DFT results

Task: estimate the HISS result for near-interface P_Si in SiO₂/4H-SiC (polar faces) (2.3 Å into the amorphous SiO2 from interface 2, the C face, (000-1), of 4H-SiC against SiO2, at a site bonded to 1 C + 3 O, Fermi level at the VBM of 4H-SiC, against black P and Si) (remark: one site in one model; not checked against measurements).
Answer: formation energy (charge 0) 4.52 eV and formation energy (charge -1) 7.19 eV

Q: What does HSE06 hybrid DFT give for an oxygen vacancy close to the interface between amorphous SiO₂ and (2̄01) β-Ga₂O₃ (3.7 Å into the β-Ga2O3 from interface 1, at a site bonded to 3 Ga, Fermi level at the VBM of β-Ga2O3, against O2 molecules) (remark: one site in one model; not checked against measurements)?
A: The formation energy (charge 0) is 4.20 eV.

Q: What does r2SCAN+rVV10//rev-vdW-DF2 give for HCOO adsorbed on the Ru(0001) surface with 2.5 preadsorbed acetylacetonate ligands per nm² (1.59 nm² cell, acac: acetylacetonate) (remark: the same calculation in rev-vdW-DF2 missed its lab check on clean surfaces)?
A: The formation energy (against H2O(g), CH4(g) and H2(g)) is 0.66 eV.

Task: estimate the RPBE//rev-vdW-DF2 result for Ir(cyclo[CH2CH2CHCHCH2CHCHCH])(MeCp) adsorbed on Ir(100) (remark: the same calculation in rev-vdW-DF2 missed its lab check; an adsorbate's ring lies on the surface, and has nearly left its metal; close to its periodic image, so may depend on the cell's size).
Answer: formation energy (against Ir(s), CH4(g) and H2(g)) 15.86 eV

Task: estimate the rev-vdW-DF2 result for AlH(CH₃) adsorbed on Al-terminated RuAl(100) with 3.1 Cp groups per nm² adsorbed beforehand (1.61 nm² of surface per periodic cell) (remark: this method missed its lab check on clean surfaces).
Answer: formation energy (against Al(s) and CH4(g)) 0.24 eV

Task: estimate the RPBE//rev-vdW-DF2 result for cyclo[CCCHCHCHCH] adsorbed on Ru/Si-terminated CsCl-type RuSi(110) precovered with 12.3 Si per nm² (0.97 nm² of surface per periodic cell) (remark: the same calculation in rev-vdW-DF2 missed its lab check on clean surfaces).
Answer: formation energy (against CH4(g) and H2(g)) 7.56 eV and change in adsorption energy from the clean surface (positive if weaker) -1.03 eV

Q: What does HISS give for interstitial H near the interface of Si4O5N2 on Si(001) (1.3 Å into the Si from interface 1, bonded to 1 N at charge +1, bonded to 1 Si at charge -1, Fermi level at the VBM of Si, against H2 molecules) (remark: one site in one model; its depth differs with its charge; not checked against measurements)?
A: The formation energy (charge +1) is -0.41 eV.

Q: What does HSE06 hybrid DFT give for a silicon vacancy close to the Si(111)/SiO₂ interface (4-fold Si-coordinated site in Si, 1.5 Å away from interface 2, EF = EV(Si), μ from elemental Si) (remark: one site in one model; includes a wider rearrangement of the stack; not checked against measurements)?
A: The formation energy (charge 0) is 3.49 eV.